Crystal, Symmetry, Method, Result
Ba2CoPdN, P4/mmm, r2SCAN + SOC, "orbital moments (spins along c, Co) 0.040 μB; orbital moments (spins along a, Co) 0.067 μB"
hexagonal FrVI3, P63/mmc, r2SCAN + SOC, "orbital moments (spins along c, V) 0.020 μB; orbital moments (spins along a, V) 0.022 μB"